{"compound": "tetragonal KNaAlF5", "space_group": "P4/mmm", "method": "r2SCAN+rVV10", "formation energy [eV/atom]": -3.47}
{"compound": "hexagonal LaCdTl", "space_group": "P6_3mc", "method": "DFT-PBE", "formation energy [eV/atom]": -0.41}
{"compound": "Na2ZrSi2O7", "space_group": "P-1", "method": "DFT-HSE06", "formation energy [eV/atom]": -2.86}
{"compound": "Na2Co2O5", "space_group": "Ccc2", "method": "r2SCAN+rVV10", "formation energy [eV/atom]": -1.28}
{"compound": "rock-salt magnesium selenide", "method": "r2SCANh", "formation energy [eV/atom]": -1.50, "measured": "formation enthalpy = -272 kJ/mol (NaCl type (B1), 298 K)"}
{"compound": "tetragonal KAgTe", "space_group": "P4/nmm", "method": "DFT-r2SCAN", "formation energy [eV/atom]": -0.75}
{"compound": "hexagonal GdTh2Sb3", "space_group": "P6_3/mmc", "method": "r2SCAN+rVV10", "formation energy [eV/atom]": -1.15}
{"compound": "trigonal CuScS2", "space_group": "P3m1", "method": "DFT-r2SCAN", "formation energy [eV/atom]": -1.49}